{"formula": "intermetallic LiMgRh2Zn2", "sg": "P1, #1", "xc": "PBEsol", "theoretical band gap [eV]": 0.0}